DFT results

crystal & case & functional & remark & ¹³⁹La isotropic hyperfine coupling constant [MHz] & ¹³⁹La dipolar hyperfine term A$_{dip}$ (A∥ = A$_{iso}$ + 2A_dip) [MHz] \\
\hline
hexagonal lanthanum(III) oxide & $\mathrm{Co_{La}}$ defect, charge -1, spin 3/2, about C3v symmetry, nucleus: La with 7 O at 2.33 to 2.81 Å, 3.3 Å from the atom with the most spin, mean of 3 alike & hybrid DFT (HSE06) & hardly checked against measurements for such a metal; the isotropic part lacks core polarization & 0.06 & 0.27 \\